formula, space group, system, functional, remark, result
cubic gallium arsenide, -, "calcium atom occupying a gallium lattice site, in the growth that favours it most, with chemical potentials relative to the elements of -2.51 eV for Ca and -0.85 eV for Ga", r²SCAN with HSE06 band edges, a lower state may be missing; not checked against measurements, energy of formation for net charge 0 with the electron chemical potential at the VBM 2.58 eV; energy of formation for net charge -1 with the electron chemical potential at the VBM 2.72 eV; defect formation energy with EF halfway between the VBM and CBM 2.04 eV
wurtzite AlN, P63mc, "Fe on Al's site, in the growth that favours it most, with chemical potentials relative to the elements of 0 eV for Fe and -2.23 eV for Al", r²SCAN with HSE06 band edges, an unsure finite-size correction; not checked against measurements, energy of formation for net charge -3 with the electron chemical potential at the VBM 17.24 eV
Dy2O3, Ia-3, "Al on Dy's site, on the 8a site with 6 O neighbours at a mean 2.28 Å, in the growth that favours it most, with chemical potentials relative to the elements of -6.92 eV for Al and -7.83 eV for Dy", r²SCAN with HSE06 band edges, the defect may not keep this charge in a larger cell; the guest's 4f shell is frozen; not checked against measurements, energy of formation for net charge -1 with the electron chemical potential at the VBM 7.43 eV
diamond-cubic germanium, "Fd-3m, no. 227", "substitutional nitrogen dopant, in the growth that favours it most, with chemical potentials relative to the elements of -1.03 eV for N and 0 eV for Ge", r²SCAN with HSE06 band edges, an unsure finite-size correction; not checked against measurements, energy of formation for net charge -1 with the electron chemical potential at the VBM 4.00 eV; energy of formation for net charge -2 with the electron chemical potential at the VBM 5.04 eV; energy of formation for net charge -3 with the electron chemical potential at the VBM 5.92 eV
hafnium oxide, "Pca21, no. 29", "selenium atom occupying an oxygen lattice site, on the 4a site with 3 Hf + 1 O neighbours at a mean 2.21 Å, in the growth that favours it most, with chemical potentials relative to the elements of 0 eV for Se and -3.35 eV for O", r²SCAN with HSE06 band edges, an unsure finite-size correction; not checked against measurements, energy of formation for net charge +4 with the electron chemical potential at the VBM -3.06 eV
wurtzite zinc oxide, -, "interstitial tantalum atom, in the growth that favours it most, with chemical potentials relative to the elements of -2.73 eV for Ta", r²SCAN with HSE06 band edges, a lower state may be missing; an unsure finite-size correction; not checked against measurements, energy of formation for net charge +5 with the electron chemical potential at the VBM -5.03 eV; defect formation energy with EF halfway between the VBM and CBM 1.33 eV
anatase (titanium dioxide), -, "beryllium atom occupying a titanium lattice site, in the growth that favours it most, with chemical potentials relative to the elements of -4.85 eV for Be and -7.8 eV for Ti", r²SCAN with HSE06 band edges, not checked against measurements, energy of formation for net charge +4 with the electron chemical potential at the VBM -0.61 eV; energy of formation for net charge +3 with the electron chemical potential at the VBM 0.46 eV; energy of formation for net charge +2 with the electron chemical potential at the VBM 1.48 eV; energy of formation for net charge +1 with the electron chemical potential at the VBM 2.47 eV; energy of formation for net charge -2 with the electron chemical potential at the VBM 6.84 eV
3C-silicon carbide, -, "tungsten atom occupying a silicon lattice site, in the growth that favours it most, with chemical potentials relative to the elements of -0.34 eV for W and -0.59 eV for Si", r²SCAN with HSE06 band edges, the defect may not keep this charge in a larger cell; not checked against measurements, energy of formation for net charge -1 with the electron chemical potential at the VBM 7.18 eV
wurtzite gallium nitride, -, "interstitial tungsten atom, in the growth that favours it most, with chemical potentials relative to the elements of 0 eV for W", r²SCAN with HSE06 band edges, a lower state may be missing; not checked against measurements, energy of formation for net charge +2 with the electron chemical potential at the VBM 5.15 eV; energy of formation for net charge +1 with the electron chemical potential at the VBM 7.91 eV; energy of formation for net charge 0 with the electron chemical potential at the VBM 10.48 eV; defect formation energy with EF halfway between the VBM and CBM 8.37 eV
α-aluminum fluoride, "R-3c, no. 167", "gallium atom occupying an aluminum lattice site, in the growth that favours it most, with chemical potentials relative to the elements of 0 eV for Ga and -3.87 eV for Al", r²SCAN with HSE06 band edges, not checked against measurements, energy of formation for net charge 0 with the electron chemical potential at the VBM 0.09 eV; energy of formation for net charge -1 with the electron chemical potential at the VBM 9.74 eV
rhombohedral Sb2Te3, R-3m, "C on Te's site, on the 6c site with 3 Sb neighbours at a mean 3.00 Å, in the growth that favours it most, with chemical potentials relative to the elements of 0 eV for C and -0.22 eV for Te", r²SCAN+rVV10 with HSE06 band edges, an unsure finite-size correction; not checked against measurements, energy of formation for net charge -2 with the electron chemical potential at the VBM 3.85 eV; defect formation energy with EF halfway between the VBM and CBM 3.42 eV
arsenic triselenide, "C2/m, no. 12", "interstitial titanium atom, in the growth that favours it most, with chemical potentials relative to the elements of -3.52 eV for Ti", r²SCAN+rVV10 with HSE06 band edges, a lower state may be missing; the guest may have taken a host atom's site; not checked against measurements, energy of formation for net charge +4 with the electron chemical potential at the VBM 0.21 eV; energy of formation for net charge +3 with the electron chemical potential at the VBM 0.57 eV; energy of formation for net charge +2 with the electron chemical potential at the VBM 0.95 eV
ScAl7N8, "Cm, no. 8", "interstitial phosphorus atom, an ordered alloy, in the growth that favours it most, with chemical potentials relative to the elements of -0.12 eV for P", r²SCAN with HSE06 band edges, a lower state may be missing; the host itself is unstable; the chemical potentials are unsure; an unsure finite-size correction; not checked against measurements, energy of formation for net charge +4 with the electron chemical potential at the VBM -1.81 eV; energy of formation for net charge +3 with the electron chemical potential at the VBM -1.24 eV
monoclinic ZrO2, P21/c, "P on O's site, on the 4e site with 3 Zr + 1 O neighbours at a mean 2.21 Å, in the growth that favours it most, with chemical potentials relative to the elements of -0.14 eV for P and -4.13 eV for O", r²SCAN with HSE06 band edges, an unsure finite-size correction; not checked against measurements, energy of formation for net charge +5 with the electron chemical potential at the VBM -10.41 eV; energy of formation for net charge +4 with the electron chemical potential at the VBM -7.28 eV
tetragonal magnesium fluoride, -, "tin atom occupying a magnesium lattice site, in the growth that favours it most, with chemical potentials relative to the elements of 0 eV for Sn and -4.31 eV for Mg", r²SCAN with HSE06 band edges, an unsure finite-size correction; not checked against measurements, energy of formation for net charge +2 with the electron chemical potential at the VBM -6.99 eV
diamond cubic Si, Fd-3m, "Ce on Si's site, with the pure elements as reservoirs", HSE06, a hybrid suits this metal reservoir poorly; not checked against measurements, energy of formation for net charge -1 with the electron chemical potential at the VBM 2.57 eV
cubic boron phosphide, -, "interstitial chromium atom, in the growth that favours it most, with chemical potentials relative to the elements of -0.47 eV for Cr", r²SCAN with HSE06 band edges, a lower state may be missing; not checked against measurements, energy of formation for net charge +1 with the electron chemical potential at the VBM 3.82 eV; energy of formation for net charge 0 with the electron chemical potential at the VBM 4.58 eV; energy of formation for net charge -1 with the electron chemical potential at the VBM 6.55 eV; energy of formation for net charge -2 with the electron chemical potential at the VBM 9.18 eV; defect formation energy with EF halfway between the VBM and CBM 4.58 eV
zinc-blende GeSi, F-43m, "In on Si's site, in the growth that favours it most, with chemical potentials relative to the elements of 0 eV for In and 0 eV for Si", r²SCAN with HSE06 band edges, not checked against measurements, energy of formation for net charge 0 with the electron chemical potential at the VBM 1.15 eV; energy of formation for net charge -1 with the electron chemical potential at the VBM 1.30 eV; defect formation energy with EF halfway between the VBM and CBM 0.75 eV
wurtzite beryllium oxide, "P63mc, no. 186", "interstitial magnesium atom, in the growth that favours it most, with chemical potentials relative to the elements of 0 eV for Mg", r²SCAN with HSE06 band edges, a lower state may be missing; the guest may have taken a host atom's site; not checked against measurements, energy of formation for net charge 0 with the electron chemical potential at the VBM 9.66 eV
quartz (silica), "P3221, no. 154", "boron atom occupying a silicon lattice site, in the growth that favours it most, with chemical potentials relative to the elements of -4.7 eV for B and -6.86 eV for Si", r²SCAN with HSE06 band edges, not checked against measurements, energy of formation for net charge -1 with the electron chemical potential at the VBM 4.60 eV; defect formation energy with EF halfway between the VBM and CBM 0.70 eV
HfZrO4, P21, "Ge on Zr's site, an ordered alloy, in the growth that favours it most, with chemical potentials relative to the elements of -3.38 eV for Ge and -9.04 eV for Zr", r²SCAN with HSE06 band edges + a polaron self-interaction correction, not checked against measurements, energy of formation for net charge +1 with the electron chemical potential at the VBM 0.46 eV
zinc-blende ZnSe, F-43m, "interstitial Fe, in the growth that favours it most, with chemical potentials relative to the elements of 0 eV for Fe", r²SCAN with HSE06 band edges, a lower state may be missing; an unsure finite-size correction; not checked against measurements, energy of formation for net charge +3 with the electron chemical potential at the VBM 0.10 eV
tetragonal lead titanate, -, "silicon atom occupying a lead lattice site, in the growth that favours it most, with chemical potentials relative to the elements of -3.77 eV for Si and 0 eV for Pb", r²SCAN with HSE06 band edges, a lower state may be missing; not checked against measurements, energy of formation for net charge +1 with the electron chemical potential at the VBM 1.60 eV; energy of formation for net charge 0 with the electron chemical potential at the VBM 4.34 eV
2H-tungsten disulfide, "P63/mmc, no. 194", "boron atom occupying a sulfur lattice site, in the growth that favours it most, with chemical potentials relative to the elements of -0.2 eV for B and -1.02 eV for S", r²SCAN+rVV10 with HSE06 band edges, the defect may not keep this charge in a larger cell; not checked against measurements, energy of formation for net charge +1 with the electron chemical potential at the VBM 3.95 eV